zinc monoselenide, point defect Cu_{Zn}, μi = μi(pure element) for every species
functional: rev-vdW-DF2 with HSE06 band edges
remark: not checked against measurements
formation energy for EF in the middle of the band gap: 1.33 eV
ground-state defect charge for EF − EV = Eg/2: -1 e

H_i point defect near the interface of a-HfO2 on a-Al2O3, 4.5 Å inside a-HfO2 from interface 2, coordinated by 1 O (q = +1) or 2 Hf (q = -1)
functional: HSE06
remark: one site in one model; the H stays a proton, with its electrons on the stack's own atoms
net spin magnetic moment in charge state 0: 1 μB
distance from the H atom to its nearest bonded neighbor, O, in the 0 charge state: 0.986 angstrom
IAO charge of the H atom, charge state 0: 0.37 e
largest local magnetic moment by Hirshfeld analysis, on Hf, charge state 0: 0.40 μB

gaseous AlCl3(CO), name: carbonyltrichloroaluminium
functional: PBE0-D3(BJ)//ωB97X-D3(BJ)
remark: not checked against measurements
vertical ionization potential: 10.97 eV
AIE: 10.64 eV
vertical electron affinity EA_v: 0.56 eV
adiabatic electron affinity (EA_a): 1.77 eV
anion VDE: 2.92 eV

electron-induced dipolar dissociation of gaseous SiH3I into H⁻ and SiH2I⁺
functional: CCSD(T)//ωB97X-D3(BJ)
remark: not checked against measurements
thermodynamic threshold energy at 0 K: 10.70 eV

SiFBr + O⁺ dissociation channel of isolated SiOFBr⁺
functional: ωB97M-V//ωB97X-D3(BJ)
remark: not checked against measurements
D(0 K): 8.21 eV

substitutional Ti on the Zr site in freestanding 1T-ZrS2 monolayer
functional: HSE06
remark: a lower bound, as the guest's own compounds aren't counted; not checked against measurements
uncharged-defect formation energy (Zr-rich, μ_Ti from bulk hcp Ti): 1.06 eV
uncharged-defect formation energy (S-rich, μ_Ti from bulk hcp Ti): -4.23 eV

AlN(0001) surface with three F atoms per four surface Al atoms, Cl atom (in AlCl2; bonded to Al) of reacted AlCl3 (split into AlCl2 (on Al and F) and Cl (on Al)), surface coverage 1.00 nm⁻²
functional: HSE06 ΔSCF on r²SCAN+rVV10 geometries
remark: not checked against measurements; the slab has an unscreened polarization field; other products may be lower
Cl 2p3/2 binding energy minus that of Cl bonded to Al in gaseous AlCl3: -0.83 eV

SiH3SiH* on Si-terminated TaSi2(10-12)
functional: r²SCAN+rVV10//rev-vdW-DF2
remark: the same calculation in rev-vdW-DF2 missed its lab check
energy of formation from SiH4(g) and H2(g): -1.47 eV